DFT results

Task: estimate the LAK on r2SCAN geometries result for an O atom (bonded to 1 In, 1 Ga and 1 Zn; 3.18 Å from the defect) at an O vacancy holding two H (charge +2; as one H on metal and a hydroxyl; the missing O was bonded to 3 In and 1 Zn; nearest metals In at 2.1 Å, In at 2.1 Å, In at 2.6 Å, Zn at 2.7 Å and Ga at 3.2 Å) in amorphous InGaZnO4 (cooled at 3 K/ps) (remark: such values missed their lab check; a learned potential made the glass).
Answer: oxygen-17 quadrupolar coupling C_Q 4.01 MHz

Task: estimate the HSE06 on r2SCAN geometries result for an O atom (bonded to 2 Ga and 1 Zn; 3.11 Å from the defect) at an O vacancy (charge 0; the missing O was bonded to 2 Ga and 1 Zn; nearest metals Ga at 1.5 Å, Ga at 1.8 Å, Ga at 3.2 Å, Zn at 3.3 Å and Zn at 3.4 Å) in amorphous In-Ga-Zn oxide (In:Ga:Zn = 1:1:2) (remark: such values missed their lab check; a learned potential made the glass; includes a lasting rearrangement of the glass).
Answer: oxygen-17 quadrupolar coupling C_Q 4.70 MHz